Simulation summary

* θ-aluminum(III) oxide [C2/m], complex of a missing Al atom and a N-for-O substitution (V$_\text{Al}$–N$_\text{O}$), charge -2, spin 1, on the Al site with 4 O at a mean 1.77 Å and the O site with 3 Al at a mean 1.83 Å, about Cs symmetry, nucleus: Al with 4 O at 1.75 to 1.81 Å, 4.05 Å from the atom with the most spin: HSE quadrupole coupling eQVzz/h of ²⁷Al 6.02 MHz, field-gradient asymmetry η 0.02, net spin on the atom (in its Voronoi cell) 0.005 electrons, net s spin on the atom (in its PAW sphere) 0.001 electrons, net p spin on the atom (in its PAW sphere) 0.002 electrons, net d spin on the atom (in its PAW sphere) 0.001 electrons
* cubic yttrium sesquioxide [Ia-3], complex of an O interstitial and an Al-for-Y substitution (O$_\text{i}$–Al$_\text{Y}$), charge +1, spin 1/2, on the Y site with 6 O at a mean 2.28 Å, about C1 symmetry, nucleus: Al with 5 O at 1.82 to 2.09 Å, part of the defect, 3.03 Å from the atom with the most spin: r2SCAN on HSE06 geometries (remark: this charge is never the stable one) quadrupole coupling eQVzz/h of ²⁷Al -6.57 MHz, net spin on the atom (in its Voronoi cell) -0.004 electrons
* aluminium nitride (AlN), complex of a Si-for-Al substitution and a Ge-for-Al substitution (Si$_\text{Al}$–Ge$_\text{Al}$), charge -1, spin 1/2, about Cs symmetry, nucleus: Al with 4 N at 1.87 to 1.92 Å, 2.86 Å from the atom with the most spin, mean of 2 alike: r2SCAN on HSE06 geometries (remark: this charge is never the stable one) quadrupole coupling eQVzz/h of ²⁷Al -2.78 MHz, net spin on the atom (in its Voronoi cell) 0.054 electrons
* hafnium zirconate (HfZrO$_{4}$) [Pc], complex of a W-for-Hf substitution and an Al-for-Zr substitution (W$_\text{Hf}$–Al$_\text{Zr}$), polar orthorhombic phase, Hf and Zr in alternate (001) planes, charge 0, spin 1/2, about C1 symmetry, nucleus: Al with 5 O at 1.81 to 2.06 Å, part of the defect, 3.86 Å from the atom with the most spin: HSE quadrupole coupling eQVzz/h of ²⁷Al 6.93 MHz, field-gradient asymmetry η 0.72, net spin on the atom (in its Voronoi cell) 0.000 electrons
* elemental silicon (Si), complex of substitutional Au and substitutional Al (Au$_\text{Si}$–Al$_\text{Si}$), charge 0, spin 1, about C3v symmetry, nucleus: Al with 3 Si at 2.43 Å and 1 Au at 2.56 Å, part of the defect, 2.56 Å from the atom with the most spin: HSE (remark: the ground state is unsure) quadrupole coupling eQVzz/h of ²⁷Al 18.2 MHz, field-gradient asymmetry η 0.00, net spin on the atom (in its Voronoi cell) 0.024 electrons, net s spin on the atom (in its PAW sphere) -0.002 electrons, net p spin on the atom (in its PAW sphere) 0.002 electrons, net d spin on the atom (in its PAW sphere) 0.006 electrons
* C [Fd-3m], Al on C's site next to O on C's site, charge -2, spin 1/2, about C1 symmetry, nucleus: Al with 1 O at 1.64 Å and 4 C at 1.81 to 2.21 Å, part of the defect, 2.5 Å from the atom with the most spin: DD-PBE0 on HSE06 geometries quadrupole coupling eQVzz/h of ²⁷Al -14.2 MHz, net spin on the atom (in its Voronoi cell) 0.008 electrons
* hexagonal lanthanum sesquioxide, complex of an Y-for-La substitution and an Al-for-La substitution (Y$_\text{La}$–Al$_\text{La}$), charge -1, spin 1/2, about Cs symmetry, nucleus: Al with 4 O at 1.78 to 1.82 Å, 1 Y at 3.19 Å and 2 La at 3.24 Å, part of the defect, 3.19 Å from the atom with the most spin: PBEsol on HSE06 geometries quadrupole coupling eQVzz/h of ²⁷Al 8.53 MHz, net spin on the atom (in its Voronoi cell) 0.004 electrons
* 4H-carborundum, complex of an O-for-C substitution and an Al-for-Si substitution (O$_\text{C}$–Al$_\text{Si}$), 4H polytype, charge 0, spin 1/2, on the hexagonal site of C and the quasi-cubic site of Si, about C1 symmetry, nucleus: Al with 1 O at 1.94 Å and 3 C at 1.95 to 1.97 Å, part of the defect, 3.31 Å from the atom with the most spin: PBEsol on HSE06 geometries quadrupole coupling eQVzz/h of ²⁷Al 16.4 MHz, net spin on the atom (in its Voronoi cell) 0.024 electrons